Crystal & Symmetry & Case & Theory & Remark & Result \\
\hline
AlO(OH) & Pmn21 & - & PBE0 & - & computed band gap 8.63 eV \\
sodium tungsten molybdenum oxide (NaWMoO$_{6}$) & F$\bar{4}$3m, no. 216 & - & DFT (PBE) & - & volume 12.8 Å³ per atom \\
yttrium bismuth aluminum oxide (YBiAl$_{2}$O$_{6}$) & Pmc2$_{1}$, no. 26 & - & hybrid DFT (HSE06) & - & computed band gap 4.54 eV \\
tantalum rhenium nickel silicide (Ta$_{3}$ReNi$_{2}$Si$_{3}$) & Amm2, no. 38 & - & DFT (r2SCAN) & the magnetic order is undecided & largest atomic moment 0.19 μB; magnetisation 0.02 T; size of the spin polarisation at Fermi level 10 %; lead of parallel spins over the best other order 1.3 meV per magnetic atom \\
CsYV2O7 & R3m & - & DFT (r2SCAN) & - & net moment 0.00 μB per atom \\
manganese niobium bromide (MnNbBr$_{6}$) & P312, no. 149 & u: 4.5, double counting: following, kelvin: 600 & PBEsol+DMFT at 600 K with U = 4.5 eV & - & magnetic ions' share of the states at the poorer edge of the gap by DMFT, taken as 0 if there is no gap or a wide band sets it 0.0 % \\
AuOBr & P2$_{1}$/c, no. 14 & - & r2SCAN+D4 & - & volume 20.6 Å³ per atom \\
CaMg2Ir4Ge2 & I4/mmm & - & DFT (r2SCAN) & - & bulk modulus 136 GPa \\
Fe-Co-Ga compound Fe$_{4}$Co$_{5}$Ga & R$\bar{3}$m, no. 166 & - & DFT (r2SCAN) & - & volume 11.5 Å³ per atom \\
lithium molybdenum boride (LiMoB$_{4}$) & P6/mmm, no. 191 & - & DFT (r2SCAN) & - & volume 8.9 Å³ per atom \\
Au$_{3}$Cs$_{3}$SbP & R3m, no. 160 & - & hybrid DFT (HSE06) & - & computed band gap 1.86 eV \\
potassium iron molybdenum fluoride (KFeMoF$_{6}$) & Cm, no. 8 & - & r2SCAN+U & - & density 3.63 g/cm³; energy above competing phases 14 meV/atom \\
Fe5PdN4 & P-4m2 & - & DFT (r2SCAN) & - & volume 11.5 Å³ per atom \\
CsNaCl2 & Fddd & - & DFT (PBE) & - & net moment 0.00 μB per atom \\
AlBeAsTe & Pmn2$_{1}$, no. 31 & - & r2SCAN+rVV10 & - & volume 22.6 Å³ per atom \\
Cu$_{5}$BSe$_{4}$ & I$\bar{4}$2m, no. 121 & - & DFT (r2SCAN) & - & net moment 0.00 μB per atom \\
titanium antimonide (Ti$_{3}$Sb) & Fm$\bar{3}$m, no. 225 & - & DFT (PBE) & - & largest atomic moment 0.27 μB; magnetisation 0.09 T; size of the spin polarisation at Fermi level 42 %; lead of parallel spins over the best other order 3.3 meV per magnetic atom \\
CrBa$_{2}$SbO$_{6}$ & P$\bar{6}$m2, no. 187 & - & r2SCAN+rVV10 & - & energy of formation -2.58 eV per atom \\
thallium gadolinium copper iodide (TlGdCuI$_{5}$) & C2/c, no. 15 & - & DFT (r2SCAN) & - & volume 41.2 Å³ per atom \\
Gd$_{2}$OBr$_{2}$ & P$\bar{3}$m1, no. 164 & - & r2SCAN+rVV10 & - & largest atomic moment 6.99 μB; magnetisation 0.00 T; size of the spin polarisation at Fermi level 0.0 %; lead of parallel spins over the best other order -50 meV per magnetic atom \\
KNi2MnCrF12 & Pmm2 & - & r2SCAN+U & - & volume 13.6 Å³ per atom \\
Rb2Ni4O8(NO3) & P3m1 & - & r2SCAN+rVV10 & - & net moment 0.05 μB per atom \\
CuCs$_{2}$SbBr$_{6}$ & Amm2, no. 38 & - & HSEsol & - & computed least direct gap 3.00 eV; density 4.55 g/cm³; energy above competing phases 51 meV/atom \\
CsNaLi$_{2}$N$_{12}$ & C2/m, no. 12 & - & DFT (r2SCAN) & - & net moment 0.00 μB per atom \\
D022 Ni$_{3}$Ta & - & - & DFT (PBE) & - & energy of formation -0.37 eV per atom \\
sodium yttrium selenide (NaYSe$_{2}$) & C2/m, no. 12 & - & DFT (r2SCAN) & - & volume 25.1 Å³ per atom \\
barium magnesium phosphide (BaMg$_{2}$P$_{2}$) & Pnma, no. 62 & - & DD-r2SCANH with spin-orbit coupling & - & excess of the least direct gap over the band gap by DD-r2SCANH 0.00 eV \\
La-Pt-Ga compound LaPtGa$_{4}$ & Cmcm, no. 63 & spin-restricted & DFT (r2SCAN) & - & energy of formation -0.74 eV per atom \\
Sc-Co-Ni compound ScCo$_{4}$Ni & F$\bar{4}$3m, no. 216 & - & DFT (r2SCAN) & - & volume 12.5 Å³ per atom \\
silver manganese iron selenide (AgMn$_{2}$FeSe$_{4}$) & Pmn2$_{1}$, no. 31 & - & DFT (r2SCAN) & - & density 5.00 g/cm³; energy above competing phases -2 meV/atom; cohesive energy 3.64 eV/atom \\
thallium copper hafnium telluride (TlCuHfTe$_{3}$) & Cmcm, no. 63 & element: Tl & a learned potential, harmonic, on a structure that the potential relaxed and DFT didn't & - & lowest optical phonon at Γ (negative if imaginary) by a learned potential 17 cm⁻¹; highest phonon at Γ without the LO shift by a learned potential 177 cm⁻¹; lowest phonon among the waves that double the cell (negative if imaginary) by a learned potential -16 cm⁻¹; most imaginary phonon (negative, or 0 if there is none) by a learned potential -16 cm⁻¹; top of the phonon spectrum by a learned potential 184 cm⁻¹ \\
Dion–Jacobson layered perovskite Nb$_{3}$Sr$_{2}$CsO$_{10}$ & - & - & DFT (r2SCAN) & - & computed band gap 1.97 eV \\